{"compound": "C6H18FeHgN4Sb2Se5", "space_group": "P-1", "method": "HSE06", "computed electronic band gap [eV]": 2.2}
{"compound": "Hf4Ti2Al3N3", "space_group": "C2/c", "method": "r2SCAN", "occupation n_5d per Hf atom": 2.8, "centre of gravity of the occupied Hf 5d states with respect to the Fermi energy [eV]": -3.01, "occupation n_3d per Ti atom": 2.7, "centre of gravity of the occupied Ti 3d states with respect to the Fermi energy [eV]": -2.33, "occupation n_3p per Al atom": 2.3, "centre of gravity of the occupied Al 3p states with respect to the Fermi energy [eV]": -2.89}